amorphous In-Zn oxide (In:Zn = 5:1), O atom (neighbours In at 2.05 Å (which has 5 O), In at 2.06 Å (5 O), In at 2.14 Å (5 O)), defect-free, quenched sample 2, 1 eV broadening, energy scale calibrated to ZnO's measured peak by r2SCAN with half a core hole (remark: such values missed their lab check; a learned potential made the glass) -> peak energy of the O K-edge absorption (5th of 5 peaks) 543.5 eV
a-In–Ga–Zn–O with cation ratio In:Ga:Zn = 5:1:3, O atom (neighbours Ga at 2.00 Å (which has 6 O), In at 2.14 Å (6 O), In at 2.19 Å (6 O), In at 2.25 Å (5 O)), quenched sample no. 6, free of defects, convolved with a 1 eV broadening function, energies calibrated on the observed peak of ZnO by r2SCAN with half a core hole (remark: such values missed their lab check; a learned potential made the glass) -> peak energy of the O K-edge absorption (5th of 5 peaks) 547.2 eV
a-In–Ga–Zn–O with cation ratio In:Ga:Zn = 1:4:1, O atom (neighbours Ga at 1.85 Å (which has 4 O), Zn at 1.89 Å (4 O), In at 2.05 Å (5 O); 3.82 Å from the defect) at an O vacancy (charge +2; the missing O was bonded to 1 In and 2 Ga; nearest metals Ga at 1.7 Å, Ga at 2.1 Å, In at 2.8 Å, Zn at 3.0 Å and Ga at 3.4 Å), broadened by 1 eV, energy scale aligned to the experimental peak of ZnO by r2SCAN with a full core hole (remark: such values missed their lab check; a learned potential made the glass) -> peak energy of the O K-edge absorption (5th of 5 peaks) 542.4 eV
amorphous Ga-Zn mixed oxide with a molar Ga-to-Zn ratio of 5:1, O atom (neighbours Ga at 1.85 Å (which has 4 O), Ga at 1.87 Å (4 O), Ga at 2.03 Å (4 O); 2.97 Å from the defect) at an O vacancy (charge +2; the missing O was bonded to 3 Ga and 1 Zn; nearest metals Ga at 1.9 Å, Zn at 2.4 Å, Ga at 2.4 Å, Ga at 2.5 Å and Ga at 3.2 Å), broadened by 1 eV, energy scale aligned to the experimental peak of ZnO by LAK with a full core hole on r2SCAN geometries (remark: such values missed their lab check; a learned potential made the glass) -> peak energy of the O K-edge absorption (5th of 5 peaks) 545.3 eV
a-In–Ga–Zn–O with cation ratio In:Ga:Zn = 1:3:6, O atom (neighbours Zn at 1.89 Å (which has 4 O), Zn at 1.90 Å (4 O), Zn at 2.05 Å (4 O), Zn at 2.05 Å (4 O)), quenched sample no. 7, free of defects, convolved with a 1 eV broadening function, energies calibrated on the observed peak of ZnO by r2SCAN with half a core hole (remark: such values missed their lab check; a learned potential made the glass) -> peak energy of the O K-edge absorption (5th of 5 peaks) 545.1 eV
amorphous In-Ga mixed oxide with a molar In-to-Ga ratio of 1:1, O atom (neighbours Ga at 1.87 Å (which has 4 O), Ga at 1.99 Å (5 O), In at 2.06 Å (4 O); 3.91 Å from the defect) at an O vacancy (charge 0; the missing O was bonded to 3 Ga; nearest metals Ga at 1.4 Å, Ga at 1.9 Å, Ga at 2.3 Å, In at 3.4 Å and Ga at 3.7 Å), broadened by 1 eV, energy scale aligned to the experimental peak of ZnO by r2SCAN with a full core hole (remark: such values missed their lab check; a learned potential made the glass) -> peak energy of the O K-edge absorption (5th of 5 peaks) 544.4 eV
amorphous In-Ga mixed oxide with a molar In-to-Ga ratio of 3:1, O atom (neighbours In at 2.06 Å (which has 5 O), In at 2.09 Å (4 O), In at 2.14 Å (6 O); 3.53 Å from the defect) at an O vacancy (charge +2; the missing O was bonded to 3 In; nearest metals In at 2.5 Å, In at 2.6 Å, In at 2.9 Å, Ga at 3.1 Å and In at 3.2 Å), broadened by 1 eV, energy scale aligned to the experimental peak of ZnO by r2SCAN with a full core hole (remark: such values missed their lab check; a learned potential made the glass; includes a lasting rearrangement of the glass) -> peak energy of the O K-edge absorption (5th of 5 peaks) 546.6 eV
amorphous In-Ga oxide (In:Ga = 1:2), O atom (neighbours Ga at 1.83 Å (which has 4 O), In at 2.06 Å (5 O), In at 2.15 Å (5 O)), defect-free, quenched sample 5, 1 eV broadening, energy scale calibrated to ZnO's measured peak by r2SCAN with half a core hole (remark: such values missed their lab check; a learned potential made the glass) -> peak energy of the O K-edge absorption (5th of 5 peaks) 547.4 eV
amorphous In-Zn oxide (In:Zn = 2:1), O atom (neighbours Zn at 2.03 Å (which has 4 O), Zn at 2.08 Å (4 O), In at 2.09 Å (5 O), In at 2.17 Å (5 O); 3.36 Å from the defect) at an O vacancy (charge +2; the missing O was bonded to 3 In; nearest metals In at 2.0 Å, In at 2.3 Å, Zn at 3.3 Å, In at 3.3 Å and In at 3.6 Å), 1 eV broadening, energy scale calibrated to ZnO's measured peak by LAK with a full core hole on r2SCAN geometries (remark: such values missed their lab check; a learned potential made the glass; the structure isn't a minimum in HSE06; includes a lasting rearrangement of the glass) -> peak energy of the O K-edge absorption (5th of 5 peaks) 546.1 eV